* low quartz (SiO2), O–Hf complex (O_i–Hf_Si), charge -1, spin 1/2, about C1 symmetry, nucleus: O with 2 Si at 1.59 to 1.61 Å, 2.61 Å from the atom with the most spin: DD-PBE0 on HSE06 geometries isotropic ¹⁷O hyperfine coupling a -11.3 MHz, axial ¹⁷O hyperfine coupling b (A∥ = a + 2b) -2.57 MHz, quadrupole coupling eQVzz/h of ¹⁷O -5.82 MHz, net spin on the atom (in its Voronoi cell) 0.013 electrons
* dissociation of surface-bound cyclo[CH2CH2CH2CH2CH2] into cyclo[CH2CH2CH2CH2CH]* and H* on Al3Ti(110) terminated by Al: harmonic transition-state theory on RPBE//rev-vdW-DF2 log10 of the backward rate constant in s⁻¹ (300 °C, per site at unit coverages) 5.5, log10 of the reaction probability per collision from the gas (300 °C) -19.5